Crystal & Space group & System & Method & Remark & Result \\
\hline
Ba-Zn-Al-Sn compound Ba$_{3}$ZnAlSn$_{2}$ & Imm2 & - & r2SCAN+D3(BJ)-ATM+SOC & - & volume 35.1 Å³/atom \\
Zn$_{8}$SSe$_{2}$Te$_{5}$ & Pmm2 & - & AM05 & - & reciprocal of the direction-averaged inverse hole effective mass 0.254 mₑ \\
W-Co-Cu compound WCo$_{4}$Cu & F-43m & - & EAM (force field) & - & incompressibility 179 GPa \\
TaMoCN & P3m1 & - & SevenNet-0 (machine-learned potential) & - & volume 10.9 Å³/atom \\
MgIrSn2 & Cmcm & - & DFT-r2SCAN & - & density of electronic states g(E) within roughly 0.2 eV on either side of the Fermi level 0.258 states/eV per atom \\
molybdenum cobalt nickel silicide (Mo$_{3}$Co$_{2}$NiSi$_{3}$) & P3m1 & ε_[1-100] = -1%, uniaxial & mBEEF & - & density of electronic states g(E) within roughly 0.2 eV on either side of the Fermi level 0.549 states/eV per atom \\
Mn-Sn compound Mn$_{3}$Sn & Pm-3m & - & DFT-r2SCAN & not the ground state & density of electronic states g(E) within roughly 0.2 eV on either side of the Fermi level 1.086 states/eV per atom; average band velocity magnitude at E$_{F}$ 3.265 10⁵ m/s; spin polarization around the Fermi energy -65.40 %; Hill shear modulus 42.31 GPa; E$_{VRH}$ 102.9 GPa; elastic stiffness c11 95.16 GPa \\
Zr-Pd-Cu compound ZrPd$_{2}$Cu & I4/mmm & - & DFT-PBEsol & - & density of electronic states g(E) within roughly 0.2 eV on either side of the Fermi level 0.387 states/eV per atom; average band velocity magnitude at E$_{F}$ 5.202 10⁵ m/s \\
dichromium boride & I4/mcm & (001)-plane biaxial strain: +2% & MS-PBEl & - & density of electronic states g(E) within roughly 0.2 eV on either side of the Fermi level 0.776 states/eV per atom; E$_{strained}$ − E$_{unstrained}$ 12.05 meV atom⁻¹; average in-plane normal stress (+ tensile, − compressive) 10.25 GPa \\
Co$_{2}$Mn$_{2}$Y & I4/mmm, #139 & - & DFT-PBEsol & not the ground state & E$_{f}$ 0.02 eV per atom \\
Fe-Co-Pd-Ni compound Fe$_{3}$Co$_{2}$PdNi$_{6}$ & Pm & - & WC & - & density of electronic states g(E) within roughly 0.4 eV on either side of the Fermi level 1.071 states/eV per atom; spin polarization around the Fermi energy -45.09 %; largest on-site spin moment 2.712 Bohr magnetons \\
TaNb2Mo3 & P2/m & -1.5% biaxial strain in the (001) plane, other dimensions held & PET-MAD-S 1.6 (machine-learned potential) & - & E$_{strained}$ − E$_{unstrained}$ 8.118 meV atom⁻¹; average in-plane normal stress (+ tensile, − compressive) -5.240 GPa \\
Co4PtNi3 & C2/m & -2.25% biaxial strain in the (100) plane & DFT-PBEsol & - & volume 10.8 Å³/atom \\
Cr-Co-Cu compound CrCo$_{5}$Cu$_{2}$ & I4/mmm & - & AM05 & doubtful & net magnetization 0.57 μB per atom \\
Co5Pd2Ni5 & C2/m & - & SOGGA & - & net magnetization 1.06 μB per atom \\
iron gallium germanide (Fe$_{6}$GaGe) & P4/mmm & (001)-plane biaxial strain: +3% & PBEsol+DMFT & - & largest long-lived d-shell local moment in the paramagnetic state 2.017 Bohr magnetons; largest unscreened (instantaneous) d-shell local moment 2.428 Bohr magnetons \\
calcium lead telluride (CaPb$_{2}$Te$_{3}$) & P-3m1 & constrained to the SrPb$_{2}$Te$_{3}$ lattice & N12-SX & - & computed E$_{g}$ (direct) 1.722 eV \\
Al6Te2Se3S & P3m1 & -2% biaxial strain in the (0001) plane & TM & - & reciprocal of the direction-averaged inverse hole effective mass 0.321 mₑ \\
nickel rhodium aluminum silicide (Ni$_{2}$Rh$_{2}$Al$_{5}$Si$_{3}$) & Fmm2 & - & DFT-r2SCAN & - & crystal density 5.052 g/cc; average nearest-neighbor distance 2.384 Å; length of lattice vector a 7.809 Å; b 7.933 Å; c-axis length 11.51 Å; Rh-site bond length averaged over the 8 nearest neighbours 2.502 Å \\
molybdenum platinum silicide (MoPt$_{3}$Si$_{5}$) & P3m1 & - & AM05 & - & density of electronic states g(E) within roughly 0.2 eV on either side of the Fermi level 0.483 states/eV per atom \\
TiZrHf$_6$P$_2$ & P4/mmm & - & r2SCAN+D3(BJ) & - & net magnetization 0.19 μB per atom \\
Sc-Ti-Cu compound Sc$_{2}$TiCu & P4/mmm & ε_[001] = -1.5%, uniaxial & DFT (LDA) & - & density of electronic states g(E) within roughly 0.2 eV on either side of the Fermi level 1.193 states/eV per atom; average band velocity magnitude at E$_{F}$ 2.381 10⁵ m/s \\
niobium diphosphide & C2/m & (001)-plane biaxial strain: +2% & N12 & - & E$_{strained}$ − E$_{unstrained}$ 12.18 meV atom⁻¹; average in-plane normal stress (+ tensile, − compressive) 6.501 GPa \\
Lu2Te3 & R-3m & - & r2SCAN+D3(BJ) & - & average electron effective mass 0.37 mₑ \\